Calculated properties

Crystal  Symmetry  Functional  Remark  Formation energy referenced to the C2 phases of Ba3SrHf2S8 and Ba3SrHf2Se8 [meV atom⁻¹]
Ba3SrHf2Se4S4  P1  DFT-LDA  doubtful: it includes the strain energy of another functional's geometry  -5.807
Ba3SrHf2SeS7  P1  DFT-LDA  doubtful: it includes the strain energy of another functional's geometry  9.601